formula  space group  functional  result
Ti2CrB6  P6/mmm  r²SCAN  volume 8.3 Å³/atom
tetragonal TaMnPt₂Sn₂  #122  GGA-PBE  largest atomic moment 3.98 μB; magnetisation 0.38 T; size of the spin polarisation at Fermi level 100 %; lead of parallel spins over the best other order 71 meV per magnetic atom
rhombohedral Y₃Ni₇Be₂  #166  GGA-PBEsol  density 7.21 g/cm³; states at Fermi level 0.44 per eV per atom
tetragonal Cr₃CoPt₄  #123  GGA-PBE  largest atomic moment 2.63 μB; magnetisation 0.00 T; size of the spin polarisation at Fermi level 0.0 %; lead of parallel spins over the best other order -230 meV per magnetic atom
trigonal Li₄Mg₃GeAs₂  #156  r²SCAN  calculated band gap 0.87 eV
tetragonal CdMn₃Te₄  #115  r²SCAN  magnetic moment 0.00 μB/atom
tetragonal Lu₂ZrWO₈  #121  r²SCAN  density 8.79 g/cm³; energy above competing phases 62 meV/atom; cohesive energy 7.09 eV/atom
HfWN2  P63/mmc  r²SCAN  density 14.95 g/cm³; energy above competing phases 424 meV/atom; cohesive energy 6.81 eV/atom; states at Fermi level 0.18 per eV per atom